Computed values

compound & space group & case & method & remark & γ_surf [J/m2] \\
\hline
PtNiZn3(001) slab & #15 & film thickness 8.6 Å & WC & doubtful: it includes the strain energy of another functional's geometry & 1.39 \\
Y4PdNi(001) slab & #15 & film thickness 7.7 Å & AM05 & doubtful: it includes the strain energy of another functional's geometry & 1.22 \\
Y3ZnGa3Ge2 & P-62m & (10-10) surface, 12.2 Å film & HSE06 & doubtful: it includes the strain energy of another functional's geometry & 1.02 \\
TaMo5 & P-3m1 & (10-10) surface, 11.6 Å film & PBEsol & - & 3.34 \\
CsK2CdF5(010) slab & #71 & film thickness 9.6 Å & PET-MAD-S 1.6 (machine-learned potential) & - & 0.53 \\
Zr3CoGe2 & Pnma & (100) surface, 10.6 Å film & OFR2 & doubtful: it includes the strain energy of another functional's geometry & 1.74 \\
InAl3P2As2(11-20) slab & #160 & film thickness 4.0 Å & r²SCAN+SOC & doubtful: it includes the strain energy of another functional's geometry & 0.67 \\
Cu5Ge(100) slab & #12 & film thickness 15.3 Å & SevenNet-0 (machine-learned potential) & - & 1.35 \\
Al5AsSb4(100) slab & #44 & film thickness 4.3 Å & MS-PBEl & doubtful: it includes the strain energy of another functional's geometry & 0.51 \\
Hf3CSb & Cmcm & (100) surface, 5.2 Å film & MACE-MPA-0 (machine-learned potential) & - & 1.95 \\
BaMg2S3(010) slab & #71 & film thickness 7.7 Å & r2SCAN & - & 0.50 \\
VRh8(100) slab & #139 & film thickness 8.0 Å & PET-OMAD-S (machine-learned potential) & - & 2.68 \\